When WSBr4 (space group P-1) (at 1 GPa) is calculated with HSE06+D3, the maximum first-shell Br–neighbour separation r_max is 2.501 angstrom and the volumetric change is -13.34 %.
We ran DFT (r2SCAN) on ordered InGa0.5Al0.5O3 (space group Cm, No. 8) ((010) biaxial strain, ε∥ = +1%, ε⊥ = 0) and found that its mean nearest-neighbour distance is 1.922 angstrom, its minimum distance from O to its nearest neighbors is 1.786 angstrom and its maximum first-shell O–neighbour separation r_max is 2.189 angstrom.
When ordered WS0.5Te0.75Se0.75 (space group Pm, No. 6) is calculated with DFT (LDA) (remark: doubtful: it includes the strain energy of another functional's geometry), the formation enthalpy is -0.4 eV per atom.
We ran DFT (LDA) on Ge (space group P43212) (+1.5% biaxial strain in the (100) plane) and found that its calculated minimum vertical band gap is 0.331 eV.
When Cl6KNaU (space group Cm, No. 8) is calculated with N12-SX, the calculated band-gap energy is 3.1 eV.
When ordered GaBr1.5I1.5 (space group P-6, No. 174) (at p = 3 GPa) is calculated with SCAN+rVV10, the average volume per atom is 31 A^3/atom.
When ordered Mg0.5Hg0.5S (space group P3m1, No. 156) is calculated with DFT (LDA), the average volume per atom is 24 A^3/atom.
We ran hybrid DFT (HSE06) on LiPSr (space group P63/mmc, No. 194) and found that its average volume per atom is 22 A^3/atom.